DFT results

compound  space group  system  method  result
rhombohedral CaBi2NbO6  R3, No. 146  -  SevenNet-l3i5 (machine-learned potential)  formation enthalpy -1.95 eV atom⁻¹
monoclinic Mn2Co3Pt4Ni3  P2/m, No. 10  ε_biax = +4.5% in the (001) plane  MGGAC  electronic DOS in a window of about ±0.4 eV centered on the Fermi energy 0.623 states/eV per atom; spin polarisation in the vicinity of the Fermi level -55.00 %; largest on-site spin moment 3.776 μ_B
monoclinic Cd2SnS3  C2/c, No. 15  -  r2SCAN  mass density 5.611 g/cc; average nearest-neighbor distance 2.715 Å; length of lattice vector a 6.812 Å; lattice parameter b 11.87 Å; c-axis lattice parameter 6.809 Å; cell angle beta (conventional cell) 109.0 °
monoclinic Ca3LaRh4Sn8  Cm, No. 8  under an applied pressure of 3 GPa  PBEsol  volume 21.3 Å³ per atom